First-principles data

| Compound | Space group | Case | Theory | Remark | Isotropic ⁹¹Zr hyperfine coupling a [MHz] |
|---|---|---|---|---|---|
| monoclinic ZrO2 | P21/c | interstitial N, charge +2, spin 1/2, about C1 symmetry, nucleus: Zr with 7 O at 2.02 to 2.26 Å and 1 N at 2.61 Å, 2.61 Å from the atom with the most spin | r²SCAN on HSE06 geometries | the isotropic part is numerically unsure by about 3 MHz; the isotropic part lacks core polarization; in a test radical the isotropic part was over 25% off the all-electron value | -8.05 |